Calculated properties

| crystal | symmetry | system | theory | remark | result |
|---|---|---|---|---|---|
| AlNb3Ru4 | #123 | neutral antisite Nb on the Al sublattice (NbAl), 32-atom cell | DFT-PBEsol | - | electronic density of states near the Fermi level (within about 0.4 eV) 0.849 states/eV per atom |
| WAs2 | C2/m | Sb substituting for As (8-fold site), 1 in 24 | DFT (r2SCAN) | - | cell parameter a 9.122 Å; lattice constant b 3.362 Å; unit-cell parameter c 7.737 Å; average of the 8 shortest interatomic distances from the doping site 2.859 Å; ΔV_atom/V_atom 1.050 % |
| Al2Ni | - | slab model of the (100) surface, about 8 Å thick ({100} on the underlying tetragonal axes), with In for the outermost Al | DFT-PBEsol | - | WF 4.40 eV |
| Al2Cu | - | slab model of the (010) surface, about 8 Å thick ({110} on the underlying cubic axes), with Ru for the outermost Cu | hybrid DFT (HSE06) | doubtful | electronic density of states near the Fermi level (within about 0.2 eV) 0.273 states/eV per atom |
| Au2Cu3 | #83 | Pt incorporated on the Au sublattice (PtAu), 1 in 12 | DFT-PBEsol | - | electronic density of states near the Fermi level (within about 0.4 eV) 0.271 states/eV per atom |
| CaNb2Ru3 | #123 | Ir incorporated on the Ru sublattice (IrRu) (14-fold site), 1 in 12 | DFT-PBEsol | - | substitutional energy -0.02 eV |
| Mo3NbS3Se5 | #8 | Cl incorporated on the S sublattice (ClS) (next to 2 Mo and 1 Nb), 1 in 6 | PET-OMat-S (machine-learned potential) | doubtful: it includes the strain energy of another functional's geometry | substitutional energy -0.32 eV |
| TaRhAl2 | P4/mmm | - | DFT (LDA) | - | electronic density of states near the Fermi level (within about 0.4 eV) 0.342 states/eV per atom |
| CaBi2O4 | Fdd2 | (010) surface, 11.9 Å film | hybrid DFT (HSE06) | - | calculated band gap Eg 3.04 eV |
| Pt8Sn | I4/mmm | - | hybrid DFT (HSE06) | doubtful: it includes the strain energy of another functional's geometry | enthalpy of formation -0.24 eV atom⁻¹ |
| Ag2HgOSe3Si | #8 | - | DFT (r2SCAN) | - | enthalpy of formation -0.54 eV atom⁻¹ |
| Mg3Se4Te4Zn5 | #6 | neutral Te vacancy (VTe) (site 2 of 4), 32-atom cell | evGW@r2SCAN | - | calculated widest DOS gap near the Fermi level EF 2.688 eV; calculated gap between the highest occupied and lowest unoccupied levels 2.688 eV |
| CoCuAl | P21/m | (100) surface, 3.8 Å film | DFT (LDA) | - | electronic density of states near the Fermi level (within about 0.2 eV) 1.090 states/eV per atom; degree of spin polarisation around EF -64.25 %; largest atomic spin magnetic moment 1.362 μB |
| Al2Ir3Mo | #123 | (1 1 0) facet, 6.1 Å film | DFT-PBEsol | - | electronic density of states near the Fermi level (within about 0.2 eV) 0.734 states/eV per atom |
| Hf4O | #15 | Zr incorporated on the Hf sublattice (ZrHf) (14-fold site), 1 in 24 | hybrid DFT (HSE06) | - | substitutional energy -0.09 eV |
| Al2Ga2NP3 | #156 | (11-20) facet, 5.5 Å film | hybrid DFT (HSE06) | - | calculated band gap Eg 2.07 eV |